| Crystal | Case | Theory | Remark | Nuclear quadrupole coupling constant C_Q of ²H [MHz] | Asymmetry parameter η of the electric field gradient tensor |
|---|---|---|---|---|---|
| amorphous ternary oxide containing gallium and zinc in a mole ratio of 1 to 5 | H atom (neighbours Zn at 1.70 Å (which has 3 O), Zn at 1.71 Å (3 O); nearest O at 2.88 and 2.88 Å) at an O vacancy holding two H (charge 0; as two H on metals; the missing O was bonded to 1 Ga and 3 Zn; nearest metals Ga at 1.8 Å, Zn at 2.0 Å, Zn at 2.7 Å, Zn at 2.8 Å and Zn at 3.1 Å) | r2SCAN meta-GGA | such values missed their lab check, which had only other elements; a learned potential made the glass | 0.051 | 0.51 |